Computed values

Task: estimate the r2SCAN+SOC result for the (010) Ta3Mo2Rh surface (Cmmm, orthorhombic) (6.7 Å thick film).
Answer: density of electronic states g(E) within roughly 0.2 eV on either side of the Fermi level 0.958 states/eV per atom

Q: What does EV93 give for LaAuAl2 (C2/m, monoclinic)?
A: The density of electronic states g(E) within roughly 0.4 eV on either side of the Fermi level is 0.533 states/eV per atom.

Task: estimate the DFT-r2SCAN result for substitutional N on the O site (site 8 of 8) in HfTiSi2O8 (Pm, monoclinic) (site fraction 1/32).
Answer: total spin magnetic moment of the cell 1 μB and max. atomic spin moment m_s 0.669 μB

Task: estimate the DFT-HSE06 result for Mn substituting for Al in MgAl2O4 spinel (Fd-3m) (1 in 16) (remark: doubtful).
Answer: computed largest energy gap near the Fermi level 2.917 eV

Q: What does r2SCAN+D3(BJ)+SOC give for the (001) surface of Ta5Ru6Cu (Immm) (6.6 Å film)?
A: The work function Φ is 4.9 eV.

Q: What does DFT-HSE06 give for a neutral Zn vacancy in TlZnCl3 (C2/m) (30-atom cell, from the pure elements) (remark: doubtful: it includes the strain energy of another functional's geometry)?
A: The defect formation energy is 5.2 eV.

Task: estimate the DFT-r2SCAN result for a neutral Co monovacancy (site 1 of 2) in MgCo (Fd-3m, cubic) (supercell of 24 atoms, under cobalt-rich conditions).
Answer: defect formation energy 1.1 eV

Task: estimate the DFT-PBEsol result for Au substituting for Zn (site 4 of 5) in 15R-ZnS (R3m) (1 in 15).
Answer: computed largest energy gap near the Fermi level 1.570 eV and computed energy separation between the highest filled and lowest empty states 0.000 eV
In experiments on undoped ZnS (phase not stated), the band gap is 3.54 eV (bulk).

Q: What does v2-sregTM give for neutral interstitial Ga in InGaAl3P5 (Cm, monoclinic) (supercell size: 30 atoms)?
A: The computed largest energy gap near the Fermi level is 1.175 eV and the computed energy separation between the highest filled and lowest empty states is 0.000 eV.

Task: estimate the r2SCAN+rVV10 result for substitutional Co on the Ga site in wurtz-stannite AgCd2GaS4 (site fraction 1/4).
Answer: computed energy separation between the highest filled and lowest empty states 0.288 eV

Task: estimate the DFT-HSE06 result for substitutional Ir on the Rh site in MgZrRh (Pnma, orthorhombic) (site fraction 1/8).
Answer: density of electronic states g(E) within roughly 0.4 eV on either side of the Fermi level 0.485 states/eV per atom

Q: What does rVV10 give for ZrSeTe (P63mc, hexagonal)?
A: The mean atomic volume is 29 Å^3/atom.

Q: What does DFT-HSE06 give for a neutral Al-on-In antisite defect in Sc3In2AlN6 (P-3m1, trigonal) (supercell size: 36 atoms)?
A: The computed largest energy gap near the Fermi level is 2.636 eV and the computed energy separation between the highest filled and lowest empty states is 2.636 eV.

Q: What does BEEF-vdW give for substitutional Bi on the Sc site in NiAs-type ScTe (site fraction 1/18)?
A: The substitution energy is 3.4 eV.

Q: What does DFT (LDA) give for the (101) Li4SSe surface (P4/mmm, tetragonal) (13.4 Å thick film)?
A: The electron affinity χ is 1.6 eV.

Q: What does OFR2 give for Ti3Ta3Ge4 (Amm2)?
A: The density of electronic states g(E) within roughly 0.4 eV on either side of the Fermi level is 0.391 states/eV per atom.